Calculated properties

Formula, Space group, Method, Modulus of rigidity (Hill average) [GPa], Young's modulus (Voigt–Reuss–Hill average) [GPa], Elastic stiffness c11 [GPa], Elastic stiffness c12 [GPa], Elastic stiffness c13 [GPa], Elastic stiffness c33 [GPa]
Cu2InAlS4, I-42m, PET-OMAD-S (machine-learned potential), 27.44, 73.88, 103.0, 71.82, 68.75, 97.49